Calculated properties

norbergite (Mg₃SiO₄F₂) by r2SCAN -> ρ_calc 3.21 g cm⁻³, decomposition energy ΔEd (compound minus competing phases) -5 meV atom⁻¹, cohesive energy 5.61 eV per atom; vs experiment: density 3.194 g/cm³ (norbergite, 298 K, X-ray diffraction)
Pd₂LaP₂ in I4/mmm by optB86b-vdW -> ρ_calc 7.85 g cm⁻³, decomposition energy ΔEd (compound minus competing phases) -3 meV atom⁻¹, total DOS at the Fermi energy 0.30 per eV per atom
Rb₂HfF₆ (rubidium hexafluorohafnate(IV)) in P3̄m1 by r2SCAN -> ρ_calc 4.99 g cm⁻³, decomposition energy ΔEd (compound minus competing phases) -21 meV atom⁻¹, cohesive energy 5.16 eV per atom
NaPtP in P-6m2 by r2SCAN -> ρ_calc 6.90 g cm⁻³, cohesive energy 3.99 eV per atom, total DOS at the Fermi energy 0.425 per eV per atom
L21 CoFe₂Si in Fm3̄m by r2SCAN -> ρ_calc 7.39 g cm⁻³, decomposition energy ΔEd (compound minus competing phases) 181 meV atom⁻¹, cohesive energy 4.82 eV per atom, total DOS at the Fermi energy 0.67 per eV per atom
PaCuCl₆ in P1, no spin by r2SCAN -> ρ_calc 3.60 g cm⁻³, cohesive energy 4.01 eV per atom
CrGeTe₃ (CGT) in R3̄ by r²SCAN+rVV10 -> ρ_calc 5.95 g cm⁻³, decomposition energy ΔEd (compound minus competing phases) -44 meV atom⁻¹, cohesive energy 3.37 eV per atom; vs experiment: density 6.091 g/cm³ (trigonal, 293 K, calculated from X-ray cell)
NaBiO2 in C2/c by r2SCAN -> ρ_calc 7.06 g cm⁻³, decomposition energy ΔEd (compound minus competing phases) -19 meV atom⁻¹, cohesive energy 3.74 eV per atom